Simulation summary

| crystal | system | functional | remark | theoretical mean energy of the in-gap dopant band (majority spin, VBM = 0) [eV] | theoretical in-gap impurity band minimum above the VBM (majority spin) [eV] | theoretical energy from the top of the valence band to the top of the majority-spin impurity band within the bandgap [eV] | degree of filling of the spin-majority impurity band in the forbidden gap [%] | fraction of the majority-spin in-gap impurity band localized on Tl [%] | contribution of the atoms neighboring Tl to the majority-spin in-gap impurity band [%] |
|---|---|---|---|---|---|---|---|---|---|
| Tl-doped ZnO (P63mc, 2.78% of Zn sites substituted, 1.2×10²¹ cm⁻³) | periodically repeated neutral dopants, lattice constants fixed at the undoped r2SCAN values, no SOC | TASK on r2SCAN geometries | not checked against measurements; its carriers are neither clearly free nor bound | 1.63 | 1.21 | 1.72 | 97 | 34 | 45 |